DFT results

wurtzite AlAs (space group P63mc), +2.4% biaxial strain in the (10-10) plane / DFT (PBEsol) / static relative permittivity: 12.0; vs expt.: unstrained AlAs (zincblende, F-43m): static permittivity = 10.06